Simulation summary

compound; symmetry; system; functional; remark; result; measured
Cs2NaScCl6 double perovskite; Fm-3m; -; r2SCAN; doubtful; hole mass (harmonic mean over directions) 1.775 m_e; -
monoclinic C2H6Hg; P21/c; -; mBEEF; doubtful; hole mass (harmonic mean over directions) 2.554 m_e; -
cubic CsKReBr6; F-43m; -; PBEsol; not the ground state; "hole mass (harmonic mean over directions) 1.782 m_e; shear modulus (Hill average) 6.66 GPa; Young's modulus (Hill average) 16.96 GPa; elastic constant C11 19.22 GPa; elastic constant C12 9.17 GPa; elastic constant C44 8.04 GPa"; -
rhombohedral Mg3Zn4S5Se2; R3m; -; PBEsol; -; hole mass (harmonic mean over directions) 0.643 m_e; -
orthorhombic MnGeO2; Cmc21; biaxially strained by +2% in the (010) plane; rev-vdW-DF2; doubtful; hole mass (harmonic mean over directions) 1.810 m_e; -
monoclinic SnGe3O8; C2/m; uniaxial strain ε = +1% along [100]; r2SCAN; -; "hole mass (harmonic mean over directions) 1.369 m_e; energy relative to the unstrained cell 0.493 meV/atom; uniaxial stress, positive in tension 1.811 GPa"; -
C5H8F4N2O; C2/c; -; rVV10; doubtful; hole mass (harmonic mean over directions) 8.882 m_e; -
CaSnCl4; C2/m; -; TASK; doubtful; hole mass (harmonic mean over directions) 1.262 m_e; -
triclinic C6H9N5Pd; P-1; under 2 GPa pressure; HSE06+D3(BJ); doubtful; hole mass (harmonic mean over directions) 3.136 m_e; -
tetragonal Al2GeS; I-42d; under 2 GPa pressure; r2SCAN; -; "hole mass (harmonic mean over directions) 0.546 m_e; median energy of the optical transitions 4.341 eV"; -
monoclinic Zn2SSe; Cm; uniaxial strain ε = +0.5% along [100]; MS2; -; hole mass (harmonic mean over directions) 0.416 m_e; -
rhombohedral YSiO; R-3m; -; PBEsol; -; "hole mass (harmonic mean over directions) 0.709 m_e; shear modulus (Hill average) 69.41 GPa; Young's modulus (Hill average) 173.0 GPa; elastic constant C11 212.4 GPa; elastic constant C12 86.67 GPa"; -
orthorhombic CO2; Pbcn; under 2 GPa pressure; HISS; doubtful; hole mass (harmonic mean over directions) 2.452 m_e; -
hexagonal NaNbS2; P-6m2; -; LDA; -; hole mass (harmonic mean over directions) 0.647 m_e; -
InBiSe2; R3m; +0.5% uniaxial strain along [1-100]; TASK; -; hole mass (harmonic mean over directions) 0.215 m_e; -
monoclinic K4Pt2Te3Se; Cm; biaxially strained by +1.6% in the (100) plane; PBEsol; doubtful; hole mass (harmonic mean over directions) 1.454 m_e; -
tetragonal Sr4MgS5; I4/mmm; -; r2SCAN; -; "hole mass (harmonic mean over directions) 0.691 m_e; shear modulus (Hill average) 35.98 GPa; Young's modulus (Hill average) 88.38 GPa; elastic constant C11 98.00 GPa; elastic constant C12 40.63 GPa"; -
rhombohedral MgCN2; R-3m; -3% [0001] uniaxial strain, lateral dimensions fixed; r²SCAN+rVV10; -; "hole mass (harmonic mean over directions) 1.113 m_e; energy relative to the unstrained cell 13.42 meV/atom; uniaxial stress, positive in tension -13.15 GPa"; -
monoclinic S2As2O9; P21/c; -; r²SCAN+D3(BJ); -; hole mass (harmonic mean over directions) 2.497 m_e; -
Sn6H16O4P2; P-1; -; optB88-vdW; -; hole mass (harmonic mean over directions) 1.429 m_e; -
beta-cristobalite SiO2; I-42d; -; optB88-vdW; -; hole mass (harmonic mean over directions) 2.720 m_e; -
zinc-blende CdSe; F-43m; +2.4% biaxial strain in the (110) plane; PBEsol; doubtful: the gap is so narrow that the bands may be inverted; hole mass (harmonic mean over directions) 0.108 m_e; unstrained CdSe (P63mc): hole mass = 0.6 m_e (density-of-states)
triclinic C12H12N2Te2; P-1; under 1.5 GPa pressure; rVV10; -; hole mass (harmonic mean over directions) 0.901 m_e; -
triclinic C6H4F8N2O6; P-1; -; rVV10; doubtful; hole mass (harmonic mean over directions) 8.553 m_e; -
CdGeO3; R-3c; at 20 GPa; PBEsol+D3; -; hole mass (harmonic mean over directions) 1.857 m_e; -
trigonal Ca3HfMn2O9; P-3m1; -; rSCAN; -; "hole mass (harmonic mean over directions) 1.280 m_e; largest spin moment on one atom 2.705 μB"; -
cubic PbMgYTaO6; F-43m; -; MS2; doubtful; hole mass (harmonic mean over directions) 1.005 m_e; -
face-centered cubic Rn; -; -; LDA; -; hole mass (harmonic mean over directions) 1.473 m_e; -
cubic Cs2ScAgF6; Fm-3m; -; r2SCAN; doubtful; hole mass (harmonic mean over directions) 2.759 m_e; -
tetragonal Cs2TeCl4Br2; I4/mmm; -; optB88-vdW; -; hole mass (harmonic mean over directions) 1.590 m_e; -
tetragonal Be2CdZnSe4; I-42m; -; r2SCAN; -; hole mass (harmonic mean over directions) 0.348 m_e; -
orthorhombic Ga4AlSb2As3; Imm2; -; AK13; -; hole mass (harmonic mean over directions) 0.171 m_e; -